DFT results

Cu5Pd3Sn3 (Cm) | HSE06 hybrid DFT (remark: doubtful: the cell and its end members may not have kept one structure) | mixing energy relative to Pd$_{8}$Sn$_{3}$ and Cu$_{8}$Sn$_{3}$ in the C2/m structure -79.31 meV atom⁻¹